Simulation summary

Crystal, Space group, Functional, Electron band mass [m0]
Sr2AlO3Cl, P4/nmm, DFT (r2SCAN), 0.62
InF, Aem2, r2SCAN+rVV10, 0.32
Gd3O6Y, "R-3, #148", DFT (r2SCAN), 0.65
BeHgS2, "I-42d, #122", DFT (r2SCAN), 0.26
ThVO4Cl, C2/m, DFT (r2SCAN), 3.30
Ag2MgNpS4, "P2/m, #10", DFT (r2SCAN), 4.80
Cu2GaHoO7Sr2, "Ima2, #46", DFT (r2SCAN), 1.10
RbTlGeOSe2, C2/m, r2SCAN+rVV10, 0.92
Hg3In4Cl4, Amm2, r2SCAN+rVV10, 0.29
Ba3Cu2Rb2S10Sb2, "C2/m, #12", r2SCAN+rVV10, 1.10
F8Hg2PbZn, "P2/m, #10", DFT (r2SCAN), 1.60
Na3MgIn3Cl8, R-3m, r2SCAN+rVV10, 0.64
Th(C2O4)2·4H2O, "C2/c, #15", r2SCAN+rVV10, 3.10
C28H24HgN2O2S2, "P-1, #2", r2SCAN+rVV10, 21.00
1T-HfS2, -, r2SCAN+rVV10, 0.65
K2O6PtRh2, "C2/m, #12", DFT (r2SCAN), 1.70
SbAs3Te6, P21/m, r2SCAN+rVV10, 0.25
Ba2BiNbO6, "R-3, #148", DFT (r2SCAN), 0.63
Tb3O2(SeO3)2Cl, Pnma, DFT (r2SCAN), 3.50
LiN4RuSr2, "P21/m, #11", DFT (r2SCAN), 3.90
KInVCl6, P-31c, r2SCAN+U+rVV10, 1.30
Cu2GeS3TeZn, "Cm, #8", DFT (r2SCAN), 0.18
Ag2Se4TbY, "Cmm2, #35", DFT (r2SCAN), 0.42
KSn2VCl8, P-1, r2SCAN+U+rVV10, 8.10